Simulation summary

LAK on r²SCAN geometries gives an O atom (bonded to 2 In and 2 Zn at 1.97 to 2.40 Å) in In-Zn-O in the amorphous phase (In:Zn at. ratio 1:1) (pristine, quenched model 2) (remark: such values missed their lab check; a learned potential made the glass) a quadrupole coupling C_Q of ¹⁷O of 3.53 MHz. LAK on r²SCAN geometries predicts that an O atom (bonded to 1 In, 1 Ga and 1 Zn at 1.83 to 2.10 Å) (the lower in coupling of 2 such) in amorphous InGaZnO4 (cooled at 3 K/ps) (defect-free, quenched sample 1) (remark: such values missed their lab check; a learned potential made the glass) has a quadrupole coupling C_Q of ¹⁷O of 4.29 MHz.